| compound | symmetry | case | theory | remark | result |
|---|---|---|---|---|---|
| In2B6N5P3 | P3m1 | - | MS2 | - | N(E) within ~0.4 eV of EF 0.057 states/eV per atom |
| Ra3Sr3S2O4 | P-1 | - | HSE06 hybrid DFT | - | calculated min. direct gap 3.462 eV |
| Mg2HgZn3S6 | P3m1 | - | TASK | - | directionally averaged hole effective mass (harmonic mean) 0.693 m₀ |
| GaAl3N3P | Amm2 | - | DFT (PBEsol) | - | K0 150 GPa |
| CdZn2Se3 | Imm2 | at 1 GPa | r2SCAN meta-GGA | without LO-TO splitting | highest-frequency Γ mode without LO–TO splitting 223 cm^-1 |
| cadmium stannate | C2/m | - | SCAN+rVV10 | - | calculated min. direct gap 1.010 eV |
| diamond (carbon) | - | under biaxial strain of -2.4% in the (110) plane | SCC-DFTB (tight binding) | - | energy relative to the unstrained structure 31.29 meV per atom; avg. in-plane stress (+ = tension) -39.07 GPa |
| BaLaNO | R3m | - | PBEsol+D4 | - | enthalpy of formation -2.03 eV atom⁻¹ |
| InZrTe | P4/nmm | - | r2SCAN meta-GGA | - | c-axis resistivity–mean free path product 669.3 10⁻¹⁶ Ω m² |
| L12 Fe3Ge | - | uniaxial strain ε = -3% along [111] | DFT-LDA | without LO-TO splitting | highest-frequency Γ mode without LO–TO splitting 311 cm^-1 |
| BaAu2Sn2 | I4/mmm | [110], [001] shear strain component = +1.5% | r2SCAN meta-GGA | - | N(E) within ~0.2 eV of EF 0.428 states/eV per atom; energy relative to the unstrained structure 0.513 meV per atom; shear stress component 0.434 GPa |
| Zn2TeSe | Cm | - | DFT (PBEsol) | - | minimum optical phonon frequency ω_min at the Γ point (imaginary modes negative) 35.35 cm^-1 |
| Ruddlesden-Popper Ba2ZrO4 | I4/mmm | +6.75% shear strain between [110] and [001] | DFT (PBEsol) | without LO-TO splitting | highest-frequency Γ mode without LO–TO splitting 534 cm^-1 |
| HfPt4Se9Te | P3m1 | - | rVV10 | - | minimum optical phonon frequency ω_min at the Γ point (imaginary modes negative) 17.14 cm^-1 |
| Sn4SSeTe2 | R-3m | - | B3LYP+SOC | - | average volume per atom 31.0 Å³/atom |
| NiAuIn | F-43m | - | MS2 | - | average volume per atom 17.7 Å³/atom |